Calculated properties

[PET-MAD-S 1.6 (machine-learned potential)] ordered MgSi₀.₅Ge₀.₅PAs (C2): mixing energy relative to MgSiPAs and MgGePAs in the I212121 structure = -1.409 meV atom⁻¹